We ran r2SCAN+U on Cu5F21Li3Na3 (space group P321) and found that its shear modulus is 31 GPa and its Young's modulus is 79 GPa.

We ran r²SCAN on N6Ta3Y (space group P21/c) and found that its net moment is 0.00 μB/atom.